InAgNi2 (P-6m2, no. 187) was studied in r2SCAN+SOC, where its density of states within about 0.4 eV of the Fermi level equals 0.927 states/eV per atom.